Calculated properties

DFT (PBEsol) gives the band of the bend of OH bonded to Si (mixed with the Si-O stretch of OH bonded to Si; motion of the slab's own bonds; one mode per cell) at the reacting site before the step O-H* + Hf(NEt2)4 → O-Hf(NEt2)3* + HNEt2 on α-cristobalite SiO2(101) with 4.9 single silanols per nm² (1.6 nm² cell) (remark: not checked against measurements; rough, from few k-points) a per-cell infrared absorption intensity summed over x and y in the surface plane of 110 km/mol.